- TiNiSi2 (space group P4/nmm, #129): r2SCAN-L E_f -0.5 eV/atom
- MnBeZn2O4 (space group I-42m, #121), uniaxial strain ∥ [110]: -0.8%: PET-OMat-S (machine-learned potential) lowest Γ-point phonon frequency excluding acoustic modes (imaginary reported as negative) 132.4 cm^-1
- ordered Mg0.875Zn0.125 (space group Fm-3m, #225): PET-MAD-S 1.6 (machine-learned potential) mean atomic volume 22 Å3/atom
- ZrIr2 (space group Cmmm, #65): r2SCAN+rVV10 E_f -0.9 eV/atom
- ordered Ge0.25Si0.75 (space group P-6m2, #187), (0001) plane strained biaxially by -1%: Tersoff (force field) mean atomic volume 20 Å3/atom
- scandium niobate (space group C2/c, #15): PET-OMat-S (machine-learned potential) GH 49.88 GPa, E_VRH 134.6 GPa, Poisson's ratio νH in the Hill approximation 0.349, polycrystalline longitudinal elastic wave velocity vl 6.641 km s⁻¹, transverse acoustic velocity vT in polycrystalline form 3.194 km s⁻¹, Debye temperature (elastic) 474.7 K
- SrGeF (space group R-3m, #166): SevenNet-0+D3(BJ) (machine-learned potential) B0 43 GPa
- CoPd2Si6 (space group P-3m1, #164): DFT (PBEsol) mean atomic volume 15 Å3/atom
- sodium diselenide (space group P63/mmc, #194): HSE06 hybrid DFT computed Eg 1.5 eV
- L12 TiCo3: PBEsol+DMFT max. long-lived d moment (PM state) 0.368 Bohr magnetons, largest equal-time local magnetic moment of any d shell 1.615 Bohr magnetons, quasiparticle mass enhancement 1.694
- Y2SiS (space group R-3m, #166): r2SCAN+SOC E_f -1.6 eV/atom
- SrRuNiSi2 (space group I-4m2, #119): PET-OMat-S (machine-learned potential) mean atomic volume 18 Å3/atom
- BaCa2SrNb2O9 (space group P-3m1, #164): AM05 (remark: doubtful) hole effective mass (harmonic mean over directions) 1.977 mₑ
- stannite-type Cu2CdSnTe4, uniaxial strain ∥ [001]: -1.6%: HSE06 hybrid DFT computed Eg 0.7 eV
- HfNi6Al (space group P-6m2, #187): rev-vdW-DF2 E_f -0.4 eV/atom
- Na2OsZnC6N6 (space group Fm-3m): MACE-MPA-0 (machine-learned potential) B0 69 GPa